DFT results

With DFT-PBEsol, we obtain for Zn4Sn2SiGeO12 (R3) (remark: doubtful: it includes the strain energy of another functional's geometry) a mixing enthalpy with respect to R3 Zn2SnGeO6 and R3 Zn2SnSiO6 of 3.367 meV/atom.